DFT results

DFT-r2SCAN gives LiBiSe2 (P3m1, #156) a formation energy from the elements of -0.81 eV atom⁻¹.
DFT-r2SCAN gives Ni2CuCdN (P4/mmm, #123) a V/N of 11.4 Å³ per atom.